r2SCAN+rVV10 run on MgCdTe2 in I-42d finished: density = 4.79 g/cm³, energy above competing phases = 3 meV/atom, cohesive energy = 2.81 eV/atom
r2SCAN+D4 run on Sb₂Te₃ (antimony tritelluride) in C2/m finished: density = 6.16 g/cm³, energy above competing phases = 35 meV/atom; vs experiment: Sb2Te3 (R-3m): density = 6.5 g/cm³ (300 K)
DFT-r2SCAN run on AsMnNa in P4/nmm finished: density = 4.13 g/cm³, cohesive energy = 3.07 eV/atom; vs experiment: density = 4.09 g/cm³ (Cu2Sb type, measured density)
DFT-PBE run on DyIr₂Si in I4₁/amd finished: density = 13.23 g/cm³, energy above competing phases = -38 meV/atom, states at Fermi level = 0.36 per eV per atom
DFT-r2SCAN run on BaCuSe₂ in P4/nmm finished: density = 5.61 g/cm³, energy above competing phases = 199 meV/atom, cohesive energy = 3.85 eV/atom, states at Fermi level = 0.65 per eV per atom
r2SCAN+rVV10 run on Ba₂GdKTe₄ in I4/mmm finished: density = 5.17 g/cm³, energy above competing phases = 90 meV/atom, cohesive energy = 4.25 eV/atom
r2SCAN+rVV10 run on CoGe₃Se₈ in P3̄m1 finished: density = 6.01 g/cm³, energy above competing phases = 92 meV/atom, cohesive energy = 3.46 eV/atom, states at Fermi level = 0.21 per eV per atom
r2SCAN+U+rVV10 run on AsF₈Mn in Imm2 finished: density = 3.88 g/cm³, energy above competing phases = 64 meV/atom
DFT-r2SCAN run on B2 iron rhodium finished: density = 9.84 g/cm³, energy above competing phases = -33 meV/atom, cohesive energy = 5.29 eV/atom, states at Fermi level = 0.86 per eV per atom
DFT-r2SCAN run on Br₂CaO₆ in Fdd2 finished: density = 3.70 g/cm³, energy above competing phases = 98 meV/atom, cohesive energy = 3.11 eV/atom
DFT-r2SCAN run on CdIn₂Zr₄ in Cmmm finished: density = 7.64 g/cm³, cohesive energy = 4.40 eV/atom, states at Fermi level = 0.61 per eV per atom
r2SCAN+rVV10 run on RbAuCl₄ (rubidium tetrachloroaurate(III)) in I4/mcm finished: density = 3.87 g/cm³, energy above competing phases = 44 meV/atom, cohesive energy = 2.79 eV/atom; vs experiment: RbAuCl4 (C2/c): density = 4.02 g/cm³ (pycnometry)